Computed values

transition state of the gas-phase reaction Ru(acac)2(CO)2 + C6H5OH → Ru(OC6H5)(acac)(CO)2 + Hacac, singlet path; second reactant: a molecular model of a phenolic hydroxyl; surface modeled: an oxidised carbon mask, or a resist; Hacac: acetylacetone (enol), acac: acetylacetonate
functional: ωB97X-D3(BJ)
imaginary-mode wavenumber (magnitude): 406 cm⁻¹
Hirshfeld charge of the first reactant fragment: 0.13 e

hydroxylated (101) face of α-cristobalite SiO2 with 4.9 OH nm⁻² present as single silanols, band of the Si-O stretch of OH bonded to Si (mixed with the bend of CH bonded to two C and Hf; the lower in wavenumber of 2 such; 2 modes per cell) at the reacting site after the step O-H* + HfCp(NMe2)3 → O-Hf(C5H5)(NMe2)2* + HNMe2, slab model with a cell area of 1.6 nm²
functional: PBEsol
remark: not checked against measurements; the product may have lower forms
integrated IR absorption intensity per cell, polarised along the surface normal: 87 km/mol

WC (P-6m2), Be migration by the vacancy mechanism, on W's site, paired with a vacancy of W
functional: r²SCAN
remark: not checked against measurements; may not be converged with the cell's size; the host rearranges differently round the pair and the lone vacancy
E_b(solute–vacancy), with E_b > 0 for attraction: 1.09 eV

alpha-beryllia, Ta_{i}, dopant-favourable growth limit, μ_Ta − μ_Ta(elemental) = 0 eV
functional: r²SCAN with HSE06 band edges
remark: a lower state may be missing; an unsure finite-size correction; the guest may have taken a host atom's site; not checked against measurements
ΔE_f(q = +4) with the Fermi energy at the VBM: -3.75 eV
ΔE_f(q = +3) with the Fermi energy at the VBM: -0.85 eV

ruthenium metal (P63/mmc, no. 194), vacancy-assisted Os migration, on the Ru sublattice, in a pair with one Ru vacancy
functional: r²SCAN
QTAIM (Bader) net atomic charge of Os at the saddle point: -0.04 e
μ(Os) at the transition state: 0 μ_B
relaxation volume at the saddle point: -1.1 Å3
minimum Os-Ru distance at the transition state: 2.45 Å

amorphous Ga-Zn oxide (Ga:Zn = 1:2), O atom (bonded to 2 Ga and 2 Zn; to 1 Ga and 2 Zn without the defect; 2.50 Å from the defect) at an O vacancy (charge 0; the missing O was bonded to 2 Ga and 1 Zn; nearest metals Zn at 1.5 Å, Ga at 1.9 Å, Ga at 2.4 Å, Zn at 3.2 Å and Zn at 3.4 Å)
functional: LAK on r²SCAN geometries
remark: such values missed their lab check; a learned potential made the glass
C_Q(¹⁷O): -3.77 MHz

bare (001) surface of monoclinic HfO2, C atom (in C3H7O; bonded to 3 H and C; one of 2 alike) of reacted iPrOH (split into C3H7O (on Hf) and H (on O)), at a coverage of 0.95/nm²
functional: r²SCAN ΔSCF on r²SCAN+rVV10 geometries
remark: its lab check passed, but had no case like this; the surface is metastable, as it has a lower form; other products may be lower
C 1s BE (vs. E_vac of the adsorbate-free surface, one-point calibration to experiment): 290.03 eV

zinc-blende gallium(III) arsenide, Ru_{i}, total magnetic moment 1 μB for q = +1 and 2 μB for q = 0
functional: HISS
offset ΔQ of the potential energy curve minima for charge states +1 and 0: 2.83 amu^½ Å
largest shift in atomic position between the relaxed +1 and 0 charge states: 0.09 Å